NiCdSn2, (10-10) film, about 7 Å thick (on the ordered crystal's own axes) | DFT (PBE) | work function: 4.12 eV
VWSi4 [Cmmm], (010) slab, 7.8 Å thick layer | DFT (PBE) | work function: 4.37 eV
1T-TiSe2 [P-3m1], sheet, 1 layer | DFT-LDA | work function: 5.59 eV
CsY, (10-10)-oriented film, ~8 Å thick, outermost Cs replaced by Rb | DFT (r2SCAN) | work function: 2.30 eV